r2SCAN meta-GGA gives a neutral P-on-Be antisite in NaBeP (P63/mmc) (54-atom cell) an average outward displacement of the defect's nearest neighbors of 0.126 Å and a max. displacement of host atoms of 0.162 Å.